| compound | space group | case | method | remark | result |
|---|---|---|---|---|---|
| PtAl4Ge | - | (101) film, about 14 Å thick (on the ordered crystal's own axes) | v2-sregTM | - | electronic DOS in a window of about ±0.2 eV centered on the Fermi energy 0.246 states/eV per atom |
| diplatinum silicide (Pt2Si) | #157 | magnesium substitutional on silicon (site 1 of 2), 1 in every 9 substituted | optB88-vdW | doubtful: it includes the strain energy of another functional's geometry | energy of substitution 0.28 eV |
| Zr3Ni8Al | #8 | neutral zirconium vacancy (next to 3 Al, 12 Ni and 1 Zr), 36 atoms/cell | r2SCAN meta-GGA | - | electronic DOS in a window of about ±0.4 eV centered on the Fermi energy 0.749 states/eV per atom |
| MnCuFe8Pd4Ni2 | #139 | - | PET-OMat-S (machine-learned potential) | - | formation enthalpy 0.02 eV per atom |
| SrYO2I | #107 | - | r2SCAN meta-GGA | - | elastic tensor component C11 115.0 GPa; elastic tensor component C12 30.39 GPa; elastic tensor component C13 17.53 GPa; elastic tensor component C33 53.19 GPa; elastic tensor component C44 -11.59 GPa |
| ordered In0.2Ga0.8Sb | #44 | (010) facet, thickness t = 10.9 Å | GW (G₀W₀@r2SCAN) | - | calculated minimum direct energy gap 1.399 eV |
| In4Ga2AlP7 | R3m | Cd substituting for In (site 3 of 4), 1 in 12 | PET-OMAD-S (machine-learned potential) | - | energy of substitution 0.80 eV |
| ScTiIrNi | #216 | - | rev-vdW-DF2 | - | electronic DOS in a window of about ±0.2 eV centered on the Fermi energy 0.892 states/eV per atom; average electron speed at the Fermi level 3.271 10⁵ m/s |